Computed values

DFT-r2SCAN gives SmFe2H6 in P6/mmm a bulk modulus B of 103 GPa. r²SCAN+rVV10 gives Cu4Te3S in Pmm2 a modulus of rigidity (G) of 14 GPa and a Young's modulus E of 37 GPa. r²SCAN+rVV10 gives NaBaPS4 in P2_1/m a calculated density of 2.88 g/cm^3, a formation energy with respect to competing phases of 30 meV/atom and a cohesive energy of 4.06 eV/atom. spin-polarised G0W0@HSE06 predicts that SrV3O8 in C2/m has an onset of empty d states above EC in HSE06-based G0W0 of 0.00 eV. DFT-HSE06 predicts that Cs2Ba(SeO3)2 in R-3m has a calculated electronic band gap of 5.59 eV. r²SCAN+U+rVV10 gives K3CoCl5 in Pnma a largest local moment of 2.56 μ_B, a magnetization of 0.00 T and an energy of the lowest non-ferromagnetic order relative to the ferromagnetic state of -1 meV per magnetic atom. r²SCAN+DMFT at 600 K predicts that Sr2Cu(OH)6 in P21/c (double counting: following, kelvin: 600) has a relative DMFT spectral weight of the magnetic ions at the poorer gap edge (taken as 0 for no gap or a gap set by a wide band) of 40 %. r²SCAN+rVV10 predicts that KNa3Al4Si4O16 in P63 has a magnetic moment per atom of 0.00 μB per atom. DFT-r2SCAN predicts that chalcopyrite BeSnAs2 has a ΔEf of -0.25 eV/atom. diffusion Monte Carlo on cohesion (with LDA's fixed nodes, against r²SCAN+rVV10) predicts that LiMgN in Pnma has a diffusion Monte Carlo correction to the cohesive energy of -0.14 eV/atom. r²SCAN+DMFT at 600 K with J = 0 eV gives Ba4Nb4O11 in P4/mmm (j: 0.0, double counting: following, bands: r2scan, kelvin: 600) a relative DMFT spectral weight of the magnetic ions at the poorer gap edge (taken as 0 for no gap or a gap set by a wide band) of 0.00 %. DFT-r2SCAN predicts that CsTb2CuSe4 in Cmcm has a modulus of rigidity (G) of 28 GPa and a Young's modulus E of 70 GPa.